Computed values

Within GGA-PBE, Pt3Zn3Sn2 (R3m) is found to have an electronic density of states near the Fermi level (within about 0.2 eV) of 0.302 states/eV per atom.